First-principles data

* rock-salt SnS [Fm-3m]: PET-OMat-S (machine-learned potential) maximum phonon frequency at Γ (simulation cell) 108.5 cm⁻¹
* Sn [Cmcm]: GFN1-xTB (tight binding) maximum phonon frequency at Γ (simulation cell) 226.0 cm⁻¹
* Si2CGe [R3m]: MACE-MPA-0 (machine-learned potential) maximum phonon frequency at Γ (simulation cell) 662.2 cm⁻¹
* Si4GeC3 [P-43m]: GGA-PBEsol maximum phonon frequency at Γ (simulation cell) 649.0 cm⁻¹, enthalpy of mixing ΔH_mix from the F-43m end members SiC and SiGe 396.9 meV atom⁻¹
* Ta3NbC4 [Pm-3m]: r²SCAN maximum phonon frequency at Γ (simulation cell) 605.2 cm⁻¹, enthalpy of mixing ΔH_mix from the Fm-3m end members TaC and NbC -2.028 meV atom⁻¹
* SnPbS2 [P4/mmm]: LDA maximum phonon frequency at Γ (simulation cell) 143.6 cm⁻¹
* KAlTe2 [I4/mcm]: PET-OMAD-S (machine-learned potential) maximum phonon frequency at Γ (simulation cell) 331.8 cm⁻¹
* chalcopyrite zinc germanium phosphide [I-42d]: LDA maximum phonon frequency at Γ (simulation cell) 394.9 cm⁻¹